Simulation summary

compound & space group & system & theory & remark & result \\
\hline
Y$_{5}$Ir$_{4}$In & P4/mmm, tetragonal & - & DFT (r2SCAN) & doubtful & electronic DOS in a window of about ±0.2 eV centered on the Fermi energy 0.414 states/eV per atom \\
LaRhGe (110) & I4$_{1}$md, tetragonal & slab thickness = 12.2 Å & BEEF-vdW & - & electronic DOS in a window of about ±0.2 eV centered on the Fermi energy 0.705 states/eV per atom \\
V$_{2}$CuGa & P2$_{1}$/m, monoclinic & - & vdW-DF2 & - & electronic DOS in a window of about ±0.2 eV centered on the Fermi energy 0.655 states/eV per atom \\
Sr$_{6}$ZnBi$_{2}$ (10$\bar{1}$0) & P$\bar{6}$2m, hexagonal & slab thickness = 7.6 Å & DFT (LDA) & doubtful & electronic DOS in a window of about ±0.2 eV centered on the Fermi energy 0.428 states/eV per atom \\
Au3Ag6In2 & - & (001) film, about 10 Å thick (on the ordered crystal's own axes), with Cu for the outermost Ag & HISS & doubtful & electronic DOS in a window of about ±0.2 eV centered on the Fermi energy 0.248 states/eV per atom \\
CsCuF$_{3}$ (100) & I4/mcm, tetragonal & slab thickness = 6.5 Å & DFT (r2SCAN) & doubtful & electronic DOS in a window of about ±0.2 eV centered on the Fermi energy 0.224 states/eV per atom \\
ordered In$_{0.75}$Ga$_{0.25}$As$_{0.5}$Sb$_{0.5}$ (100) & C2/m, monoclinic & slab thickness = 20.1 Å & DFT-PBEsol & - & electronic DOS in a window of about ±0.2 eV centered on the Fermi energy 0.527 states/eV per atom \\
HfTa$_{4}$Nb$_{5}$ (101) & P4/mmm, tetragonal & slab thickness = 12.9 Å & hybrid DFT (HSE06) & - & electronic DOS in a window of about ±0.2 eV centered on the Fermi energy 0.898 states/eV per atom \\
Y$_{3}$Pd$_{2}$ (100) & P4/mbm, tetragonal & slab thickness = 15.4 Å & r²SCAN+D3(BJ) & - & electronic DOS in a window of about ±0.2 eV centered on the Fermi energy 0.930 states/eV per atom \\
rock-salt YS & Fm-3m & (001) surface, 13.6 Å film & hybrid DFT (HSE06) & - & electronic DOS in a window of about ±0.2 eV centered on the Fermi energy 0.336 states/eV per atom \\
Mg$_{2}$Sc$_{6}$N (111) & Fm$\bar{3}$m, cubic & slab thickness = 20.9 Å & DFT-PBEsol & - & electronic DOS in a window of about ±0.2 eV centered on the Fermi energy 1.314 states/eV per atom \\
La$_{2}$IrGe & - & film with its surfaces parallel to the (100) planes, thickness t ≈ 11 Å (ordered-cell indices), Sc substitution at the outermost La sites & vdW-DF3-opt2 & - & electronic DOS in a window of about ±0.2 eV centered on the Fermi energy 1.103 states/eV per atom \\
WMo2ReSe8 & Pm & sheet, 3 layers & optB86b-vdW & - & electronic DOS in a window of about ±0.2 eV centered on the Fermi energy 0.503 states/eV per atom \\
Mg$_{3}$IrGa$_{3}$Ge$_{2}$ (10$\bar{1}$0) & P$\bar{6}$2m, hexagonal & slab thickness = 17.7 Å & DFT-PBEsol & - & electronic DOS in a window of about ±0.2 eV centered on the Fermi energy 0.358 states/eV per atom \\
Cu$_{2}$Ni$_{3}$Ge$_{2}$ & R$\bar{3}$m, rhombohedral & - & DFT (r2SCAN) & - & electronic DOS in a window of about ±0.2 eV centered on the Fermi energy 0.427 states/eV per atom \\
Co$_{5}$NiAl$_{6}$ (100) & P2/m, monoclinic & slab thickness = 18.0 Å & r²SCAN+rVV10 & - & electronic DOS in a window of about ±0.2 eV centered on the Fermi energy 0.479 states/eV per atom \\
RbMnSe$_{2}$ (100) & I$\bar{4}$m2, tetragonal & slab thickness = 3.9 Å & N12 & - & electronic DOS in a window of about ±0.2 eV centered on the Fermi energy 0.280 states/eV per atom; spin polarization P close to the Fermi level 99.63 %; largest local magnetic moment (spin contribution) 3.480 Bohr magnetons \\
Zr2ZnIn & I4/mmm & (100) surface, 10.8 Å film & DFT-PBEsol & - & electronic DOS in a window of about ±0.2 eV centered on the Fermi energy 1.022 states/eV per atom \\
CrMn$_{2}$Co (110) & P4/mmm, tetragonal & slab thickness = 4.0 Å & DFT-PBEsol & doubtful & electronic DOS in a window of about ±0.2 eV centered on the Fermi energy 1.048 states/eV per atom; spin polarization P close to the Fermi level -1.28 %; largest local magnetic moment (spin contribution) 2.700 Bohr magnetons \\
Zr$_{2}$Ti$_{2}$N$_{3}$ (001) & C2/m, monoclinic & slab thickness = 10.2 Å & DFT (r2SCAN) & - & electronic DOS in a window of about ±0.2 eV centered on the Fermi energy 0.543 states/eV per atom \\
SrRh$_{2}$Ga$_{2}$ & P4/nmm, tetragonal & - & optB88-vdW & - & electronic DOS in a window of about ±0.2 eV centered on the Fermi energy 0.424 states/eV per atom \\
ZrTiAg & P4/nmm & - & hybrid DFT (HSE06) & - & electronic DOS in a window of about ±0.2 eV centered on the Fermi energy 0.555 states/eV per atom \\
Mg$_{5}$Zn (110) & P4/mmm, tetragonal & slab thickness = 6.7 Å & rev-vdW-DF2 & - & electronic DOS in a window of about ±0.2 eV centered on the Fermi energy 0.441 states/eV per atom \\
Ta$_{3}$Ni$_{4}$ (100) & I4/mmm, tetragonal & slab thickness = 7.8 Å & DFT-PBEsol & - & electronic DOS in a window of about ±0.2 eV centered on the Fermi energy 0.937 states/eV per atom \\